Computed values

1. Rh9WSc2 [P4/mmm, No. 123], W-site Nb, 1 of 4 replaced: r²SCAN average DOS within approximately ±0.4 eV of the Fermi level 0.821 states/eV per atom
2. Sn3Si5 [P3m1, No. 156], Sn-site Al (next to 3 Si and 1 Sn), doped with 16.7% aluminum: LAK average DOS within approximately ±0.4 eV of the Fermi level 0.138 states/eV per atom
3. Al6Ti4ZrHf3 [Imm2, No. 44]: GGA-PBEsol average DOS within approximately ±0.4 eV of the Fermi level 0.622 states/eV per atom, ΔH_mix relative to Hf2Ti2Al3 (P6/mmm) and Zr2Ti2Al3 (P6/mmm) 0.213 meV atom⁻¹
4. NbTa2C3 [P-3m1, No. 164]: HSE average DOS within approximately ±0.4 eV of the Fermi level 0.252 states/eV per atom
5. Ta3Sc2C4 [C2/m, No. 12]: mBEEF average DOS within approximately ±0.4 eV of the Fermi level 0.292 states/eV per atom
6. VTi4O8 [C2/m, No. 12], neutral Ti vacancy (site 3 of 3), 26-atom host supercell: BLYP average DOS within approximately ±0.4 eV of the Fermi level 0.340 states/eV per atom, electron spin polarization in an energy window around EF 6.37 %, total spin magnetic moment of the cell 1.573 Bohr magnetons, largest local spin magnetic moment μ_spin 1.278 Bohr magnetons
7. In3RhIrTi3 [P-6, No. 174], neutral Ti vacancy, 24-atom host supercell: HSE12s average DOS within approximately ±0.4 eV of the Fermi level 0.445 states/eV per atom
8. Ag6Cu [I4/mmm]: r2SCAN+SOC average DOS within approximately ±0.4 eV of the Fermi level 0.263 states/eV per atom
9. GaPtZr4 [I422, No. 97]: BEEF-vdW average DOS within approximately ±0.4 eV of the Fermi level 1.123 states/eV per atom
10. kappa-phase Mo4Zr9O3, O-site S, 1 of 6 replaced: r2SCAN+SOC average DOS within approximately ±0.4 eV of the Fermi level 0.643 states/eV per atom
11. WSc7Si16 [P-1, No. 2], two solute atoms near each other: HSE average DOS within approximately ±0.4 eV of the Fermi level 0.259 states/eV per atom
12. La2BaSe3 [P-3m1, No. 164], neutral Se vacancy (next to 3 Ba and 3 La), 24-atom host supercell: r2SCAN+D4 average DOS within approximately ±0.4 eV of the Fermi level 0.518 states/eV per atom
13. RhHfP [P31m, No. 157], neutral Hf antisite on the Rh site, 27-atom host supercell: LDA average DOS within approximately ±0.4 eV of the Fermi level 0.485 states/eV per atom
14. Pt5Co4 [I4/mmm, No. 139]: SCAN+rVV10 average DOS within approximately ±0.4 eV of the Fermi level 0.762 states/eV per atom, electron spin polarization in an energy window around EF -45.74 %, largest local spin magnetic moment μ_spin 2.166 Bohr magnetons
15. Au3Pd [Pmm2, No. 25], neutral Pd antisite on the Au site (site 2 of 3), 32-atom host supercell: r²SCAN average DOS within approximately ±0.4 eV of the Fermi level 0.364 states/eV per atom
16. Sn7InAu4Pd2 [P1, No. 1]: r²SCAN average DOS within approximately ±0.4 eV of the Fermi level 0.350 states/eV per atom
17. A-site-ordered spinel Cr4InCuS8, Cr-site Ti, 1 of 8 replaced: r²SCAN average DOS within approximately ±0.4 eV of the Fermi level 0.129 states/eV per atom, electron spin polarization in an energy window around EF -56.69 %, total spin magnetic moment of the cell 20 Bohr magnetons, largest local spin magnetic moment μ_spin 3.007 Bohr magnetons
18. MnRh5Se8 [I-4m2], neutral H interstitial, 28-atom cell: r²SCAN (remark: doubtful) average DOS within approximately ±0.4 eV of the Fermi level 0.365 states/eV per atom, electron spin polarization in an energy window around EF 14.27 %, total spin magnetic moment of the cell 5.136 Bohr magnetons, largest local spin magnetic moment μ_spin 3.851 Bohr magnetons
19. Pt3Ti2Hf3 [P63/mcm, No. 193], neutral interstitial B, 32-atom host supercell: LDA average DOS within approximately ±0.4 eV of the Fermi level 0.962 states/eV per atom
20. ZrHf3Sb2As2 [P3m1, No. 156], neutral Sb vacancy (next to 6 Hf), 32-atom host supercell: r²SCAN average DOS within approximately ±0.4 eV of the Fermi level 0.380 states/eV per atom
21. Hf5Si3 [P63/mcm, No. 193], Hf-site Zr (15-fold site), doped with 5% zirconium: HSE average DOS within approximately ±0.4 eV of the Fermi level 0.360 states/eV per atom
22. Ti6Hf2C5 [Cm, No. 8], Hf-site Ta (4-fold site), 1 of 4 replaced: optB88-vdW average DOS within approximately ±0.4 eV of the Fermi level 0.485 states/eV per atom
23. Mo5Ag2 [I4/mmm]: rMS-RPBEl average DOS within approximately ±0.4 eV of the Fermi level 0.800 states/eV per atom
24. Pt12HfSc3 [P4/mmm, No. 123]: rMS-RPBEl average DOS within approximately ±0.4 eV of the Fermi level 0.519 states/eV per atom
25. MoVPtSe6, nanosheet: GGA-PBEsol average DOS within approximately ±0.4 eV of the Fermi level 0.440 states/eV per atom
26. TaVAl6 [P4/mmm], Ge substituting for Al (next to 8 Al and 4 V), 16.7% Ge: GGA-PBEsol average DOS within approximately ±0.4 eV of the Fermi level 0.484 states/eV per atom
27. PtSrRa2O6 [Fm-3m, No. 225], Ra-site Cs, 1 of 8 replaced: BEEF-vdW average DOS within approximately ±0.4 eV of the Fermi level 0.744 states/eV per atom
28. AlAgCoTi [P4mm, No. 99]: AM05 average DOS within approximately ±0.4 eV of the Fermi level 0.882 states/eV per atom
29. Ga4NiCa [Pmma, No. 51], neutral interstitial Ca, 24-atom host supercell: SCAN+rVV10 average DOS within approximately ±0.4 eV of the Fermi level 0.322 states/eV per atom
30. NiPt2Fe2Mn [P2/m, No. 10], Pt-site Al, 1 of 16 replaced: r²SCAN average DOS within approximately ±0.4 eV of the Fermi level 0.667 states/eV per atom, total spin magnetic moment of the cell 0.000 Bohr magnetons, largest local spin magnetic moment μ_spin 4.054 Bohr magnetons
31. LaCaBa [P4/nmm, No. 129]: GGA-PBEsol average DOS within approximately ±0.4 eV of the Fermi level 1.522 states/eV per atom
32. Ni3Fe [P4/mmm]: r2SCAN+rVV10 average DOS within approximately ±0.4 eV of the Fermi level 0.907 states/eV per atom, electron spin polarization in an energy window around EF -69.02 %, largest local spin magnetic moment μ_spin 2.970 Bohr magnetons [measured: Ni3Fe (Cu3Au type, Pm-3m): ordered moment = 2.99 μB (for Fe, ordered state)]